Calculated properties

| formula | symmetry | system | theory | remark | result |
|---|---|---|---|---|---|
| ordered In0.5Al0.5P | I-42d, No. 122 | Mg incorporated on the Al sublattice, in the growth that favours it most | r²SCAN with HSE06 band edges | - | formation energy with Fermi level at valence band top (charge +1) 1.86 eV; formation energy with Fermi level at valence band top (charge 0) 1.53 eV; formation energy with Fermi level at valence band top (charge -1) 1.68 eV |
| Cs2LiAl3F12 | R-3m, No. 166 | Mg incorporated on the Li sublattice, in the growth that favours it most | r²SCAN with HSE06 band edges | - | formation energy with Fermi level at valence band top (charge +1) -7.20 eV; formation energy with Fermi level at valence band top (charge -1) 10.41 eV |
| LaSeF | P63/mmc | interstitial F, in the growth that favours it most | r²SCAN with HSE06 band edges | - | formation energy with Fermi level at valence band top (charge +1) 2.23 eV; formation energy with Fermi level at valence band top (charge 0) 2.79 eV; formation energy with Fermi level at valence band top (charge -1) 3.71 eV |
| Ta2FePtSn2 | I-42d, No. 122 | Sn vacancy defect, in the growth that favours it most | r²SCAN with HSE06 band edges | - | formation energy with Fermi level at valence band top (charge 0) 5.23 eV; formation energy with Fermi level at valence band top (charge -1) 5.56 eV; formation energy with Fermi level at valence band top (charge -2) 6.32 eV; formation energy with Fermi level at valence band top (charge -3) 7.18 eV; formation energy with Fermi level at valence band top (charge -4) 8.13 eV |
| Ba3ThSe5S2 | Imm2, No. 44 | Th vacancy defect, in the growth that favours it most | r²SCAN+rVV10 with HSE06 band edges | further charges may be stable | formation energy with Fermi level at valence band top (charge -2) 5.88 eV; formation energy with Fermi level at valence band top (charge -3) 7.53 eV; formation energy with Fermi level at valence band top (charge -4) 9.26 eV |
| GaAl3As4 | P-43m | As on Al's site, in the growth that favours it most | r²SCAN with HSE06 band edges | - | formation energy with Fermi level at valence band top (charge +2) -0.09 eV; formation energy with Fermi level at valence band top (charge +1) 0.53 eV; formation energy with Fermi level at valence band top (charge 0) 1.60 eV; formation energy with Fermi level at valence band top (charge -1) 3.73 eV; formation energy with Fermi level at valence band top (charge -2) 5.86 eV |
| SrAs | P-62m | Sr vacancy, site 3g at 0.65 0 0.5, in the growth that favours it most | r²SCAN+rVV10 with HSE06 band edges | - | formation energy with Fermi level at valence band top (charge -2) 3.07 eV |
| Au2O3 | Fdd2 | Cl on O's site, site 8a at 0 0 0.06, in equilibrium with the phases into which the crystal would decompose | r²SCAN with HSE06 band edges | - | formation energy with Fermi level at valence band top (charge +1) 0.47 eV; formation energy with Fermi level at valence band top (charge 0) 2.14 eV; formation energy with Fermi level at valence band top (charge -1) 4.66 eV |